First-principles data

- AsSe2 [C2]: r2SCAN+D4 frequency of the softest optical mode at the Brillouin-zone center 25 1/cm, top of the phonon spectrum at Γ with the LO–TO correction applied 281 1/cm, static dielectric constant perpendicular to the layers 6.92
- PdSiSe3 [C2/m]: r²SCAN average volume per atom 31 Å3/atom
- TiNiIr2 (111) surface [#123], ISPIN = 1: r²SCAN E_surf 2.6 J m-2
- Ta5Si3O [P63/mcm]: r²SCAN magnetic moment per atom 0.0 μB per atom
- Sc3GaO6 [Ia-3]: HSE computed minimum direct energy gap 4.41 eV, computed band gap in the presence of spin-orbit coupling 4.40 eV
- A15 Mo3Pt [Pm-3n], (310) surface: r2SCAN+rVV10 E_surf 3.3 J m-2
- ReTe2Cl4 [#82]: HSE06 with spin-orbit coupling computed energy band gap 2.7 eV
- LiNi2Cu3 (113) surface [#51], slab: large: RPBE (remark: relaxed again to a volume 9% larger than its try's) O adsorption energy (RPBE) -0.556 eV
- Mn6Si2B (10-10) surface [#189]: r²SCAN hydrogen adsorption energy calculated with the r²SCAN functional -0.84 eV, nitrogen adsorption energy calculated with the r²SCAN functional -0.95 eV, hydrogen adsorption energy minus nitrogen adsorption energy with the r2SCAN meta-GGA functional 0.11 eV
- BeSiAsP [Cc]: r²SCAN E_form -0.4 eV/atom
- FeCo10B3 [#225], C at an interstitial site: r²SCAN binding energy of a single interstitial C atom -1.17 eV, relaxation volume of one C interstitial 2.8 Å^3, M_tot(host cell + one C atom) − M_tot(host cell) -3.47 μ_B
- Sc7NbMo12O48 [#1]: HSEsol computed minimum direct energy gap 0.71 eV, density ρ 3.16 g/cm3, energy above the convex hull of competing phases 26 meV per atom
- SmHfF7 [#4]: r²SCAN density ρ 5.30 g/cm3, energy above the convex hull of competing phases 22 meV per atom
- NaDyS2 [#166], S-site P: the study of a defect (r2SCAN+rVV10, against HSE06's band edges) defect formation energy at mid-gap under the most favorable growth conditions 1.28 eV
- SrAu2Bi4 [P42/mnm]: r2SCAN+rVV10 modulus of rigidity (G) 10 GPa, modulus of elasticity 29 GPa
- NdVO3 [Pnma], (100) surface: r²SCAN E_surf 1.5 J m-2
- Ca2Cl3F (211) surface [#72]: band alignment in G0W0 (on r2SCAN's bands) G0W0 ionization potential of the most stable surface 9.13 eV, EA (G0W0, most stable surface) 1.01 eV
- Pb7CdTi8O24 [#221]: r²SCAN electronic dielectric permittivity εel (r2SCAN meta-GGA) 7.49
- zinc-blende indium antimonide [#216]: r2SCAN+rVV10 surface energy γ of the lowest-energy face in its most stable termination 0.55 J m-2
- spinel zinc chromite: r²SCAN E_form -2.3 eV/atom [experiment: formation enthalpy = -1548.1 kJ/mol (298 K)]
- ordered W0.875Mo0.125Se2 [#187]: derived from HSE06, and from the study of doping limits (r2SCAN+rVV10, against HSE06's band edges) width of the Fermi-level window between the doping limits 4.15 eV
- In3Te2 [#166]: r²SCAN bulk modulus 33 GPa
- Ca5Al2Si3O14 (111) surface [#15]: r²SCAN (remark: perhaps lowered by a distortion) E_surf 1.3 J m-2
- TaPd5 [#12]: r²SCAN magnetic moment per atom 0.0 μB per atom
- Y7In3N2 [#65]: r2SCAN+rVV10 average volume per atom 23 Å3/atom
- Ba7GeTa32O88 [#149]: r²SCAN average volume per atom 13 Å3/atom
- double perovskite Ba2MgTeO6: r²SCAN E_form -2.5 eV/atom
- AgHg2AlSe4 [#121]: r2SCAN+rVV10 magnetic moment per atom 0.0 μB per atom
- SrLaScO4 [Cmc21], (001) surface: r²SCAN E_surf 1.1 J m-2
- ordered Hg0.75Zn0.25Te (110) surface [#121]: r²SCAN E_surf 0.2 J m-2
- Pt9Ga3B4 [P-62c], (20-21) surface: r²SCAN E_surf 1.6 J m-2
- GdAu2 [I4/mmm]: r²SCAN E_form -0.9 eV/atom